Calculations on a free-standing (001) film of 6 cation layers cut from brookite (Pbca) TiO2 (indexed on a 9.2 × 5.4 × 5.1 Å cell, with 2 × (O replaced by 2 F) on each face per 50 Å² cell) with LDA on r²SCAN+rVV10 geometries (remark: not checked against measurements; these methods wrongly put other TiO2 phases below rutile) yield an energy relative to the bulk rutile (P42/mnm) phase and free HF and H2O at 0 K of -35.9 meV per cation and an energy of the parent bulk crystal relative to bulk rutile (P42/mnm) of -31.7 meV per cation.